{"formula": "zinc-blende SiGe", "sg": "F-43m", "case": "Sb substituting for Si, 1 in 16", "xc": "PBEsol", "substitution energy [eV]": 0.90}